Al2Mg2S2Se3, two-dimensional crystal by GAM => ionization potential 4.59 eV
Mg2SeI2, two-dimensional crystal by HISS => ionization potential 7.16 eV